Simulation summary

## nitrogen substituting for oxygen in amorphous indium gallium zinc oxide (In:Ga:Zn = 2:1:1)
HISS results
remark: a learned potential made the glass; not checked against measurements, and a related check on crystals missed
site-to-site standard deviation of the oxygen vacancy filling energy (from ½N$_2$, charge 0 → -1, E$_F$ at the conduction band minimum): 0.59 eV
site-to-site standard deviation of the oxygen vacancy filling energy (from ½N$_2$, charge +2 → -1, E$_F$ at the conduction band minimum): 0.76 eV

## gaseous WF, name: tungsten monofluoride
CCSD(T)//ωB97X-D3(BJ) results
remark: not checked against measurements; includes a large, rough spin-orbit shift
vertical ionization energy: 8.19 eV
ionization energy (adiabatic): 8.00 eV